Simulation summary

compound, symmetry, system, method, remark, result, experiment
tetragonal V3Ga2, #127, -, PET-OMat-S (machine-learned potential), -, C44 125.5 GPa; Poisson's ratio (Hill) 0.341, -
cubic Cu6InO8, #225, -, DFT (LDA), -, electronic DOS in a window of about ±0.4 eV centered on the Fermi energy 0.441 states/eV per atom, -
orthorhombic Cs2PdSb2, #63, "(010) surface plane, 22.6 Å thin film", hybrid DFT (HSE06), -, surface formation energy 0.14 J/m², -
trigonal Hf2ZrNb2S10, #156, "bismuth atom occupying a niobium lattice site (site 1 of 2), 1 out of 6", HSE06+D3(BJ), doubtful: it includes the strain energy of another functional's geometry, ΔE_sub 2.75 eV, -
modified spinel zinc orthosilicate, -, "boron atom occupying a silicon lattice site, 1 out of 4", hybrid DFT (HSE06), -, theoretical maximum bandgap in the neighbourhood of the Fermi energy 3.879 eV; theoretical ε(lowest unoccupied) − ε(highest occupied) 0.000 eV, "undoped Zn2SiO4 (willemite, R-3): band gap = 5.4 eV"
BaCa3Pd, Pm-3m, "neutral Ca-on-Ba antisite, 35-atom cell, from the pure elements", PET-OMat-S (machine-learned potential), -, formation energy 0.09 eV, -
rhombohedral KGdTe2, #166, "(10-10) surface plane, 7.7 Å thin film", DFT-PBEsol, -, electron affinity (EA) 4.29 eV, -
tetragonal Pt8Cu, #139, "nickel atom occupying a platinum lattice site (next to 2 Cu and 10 Pt), x_Ni = 12.5%", LDA (VWN), doubtful, total magnetic moment per cell 0.000 Bohr magnetons, -
orthorhombic TiTaAl4, #63, -, r²SCAN+SOC, -, electronic DOS in a window of about ±0.4 eV centered on the Fermi energy 0.413 states/eV per atom, -
monoclinic Au2Ag7Ga2, #12, "(010) surface plane, 12.0 Å thin film", DFT-PBEsol, -, electronic DOS in a window of about ±0.2 eV centered on the Fermi energy 0.341 states/eV per atom, -
rhombohedral InAl4AsSb4, #160, -, DFT-PBEsol, -, cell volume per atom 28.9 Å3/atom, -
TaRh8, I4/mmm, "(100) surface, 8.1 Å film", N12, -, workfunction 4.12 eV, -
rock-salt indium monoarsenide, -, "(001) surface plane, 11.3 Å thin film", vdW-DF-cx, doubtful, electronic DOS in a window of about ±0.2 eV centered on the Fermi energy 0.549 states/eV per atom, -
Cs2BaCd2S4, C2/m, -, DFT (r2SCAN), doubtful, directional harmonic mean hole mass ⟨1/m_h*⟩⁻¹ 1.671 m_0, -
monoclinic FeAg4Pd2Cu2, #8, -, EAM (force field), -, "isotropic shear modulus μ (Hill approximation) 39.15 GPa; E_VRH 106.5 GPa; highest Γ-point phonon frequency of the simulation cell 206.3 cm-1; E_mix (ref. FePd6Cu2 and FeAg6Cu2, both Fmmm) 38.80 meV/atom; Poisson's ratio (Hill) 0.360; polycrystalline longitudinal elastic wave velocity v_l 4.186 km/s", -
rhombohedral Ga4Al4P7As, #160, "neutral missing gallium atom (site 3 of 4), 48-atom host supercell, chemical potentials taken from the elemental phases", DFT (r2SCAN), -, formation energy 4.92 eV, -